Simulation summary

With r2SCAN+rVV10, we obtain for the reaction Mg-O + H2O → Mg-OH + H-O of one molecule with one Mg-O bond in a-MgSiO3 (at one 1.97 Å bond picked for a low transition state and for a low product, with the attacked Mg bonded to 4 O, and the leaving O to 1 Si and 2 Mg at angles of 91° and 141° to the bond, before the molecule comes) (remark: a learned potential made the glass) a Bader charge on the attacked Mg atom of 1.70 e and a Bader charge q(O) of the leaving atom of -1.64 e.